Calculations on Zr4C3N (space group Pm-3m) (on the lattice of Ti4C3N) with BEEF-vdW yield a density of states within about 0.2 eV of the Fermi level of 0.181 states/eV per atom.
With LDA (VWN), we obtain for VPt (space group P4/mmm) (+2% biaxial strain in the (001) plane) a density of states within about 0.2 eV of the Fermi level of 0.837 states/eV per atom and a mean Fermi velocity of 3.867 10⁵ m/s.
Calculations on tetragonal Al1 Pd8 (space group I4/mmm) with DFT-r2SCAN yield a density of states within about 0.2 eV of the Fermi level of 1.027 states/eV per atom.
Calculations on beta-MgAgSb (ε_biax = +2.25% in the (100) plane, all other strains zero) with SCAN yield a density of states within about 0.2 eV of the Fermi level of 0.128 states/eV per atom, an energy relative to the unstrained cell of 9.647 meV/atom and a mean in-plane stress, positive in tension of 3.059 GPa.
Calculations on orthorhombic Pt2 Y2 Zn1 (space group Immm) with DFT-HSE06 yield a density of states within about 0.2 eV of the Fermi level of 0.511 states/eV per atom.
Calculations on orthorhombic Ag1 Al3 Y4 (space group Pmmm) with TPSS yield a density of states within about 0.2 eV of the Fermi level of 0.643 states/eV per atom.
Calculations on HfFe4Pd (space group F-43m) (+2.25% shear strain between [110] and [001]) with DFT-r2SCAN yield a density of states within about 0.2 eV of the Fermi level of 0.731 states/eV per atom, a spin polarisation near the Fermi level of -66.57 %, a largest spin moment on one atom of 2.655 μB, an energy relative to the unstrained cell of 1.960 meV/atom and a shear stress of 2.079 GPa.
Calculations on monoclinic Mo1 Te6 V2 (space group C2/m) (-2.25% [010] uniaxial strain) with SOGGA yield a density of states within about 0.2 eV of the Fermi level of 0.499 states/eV per atom.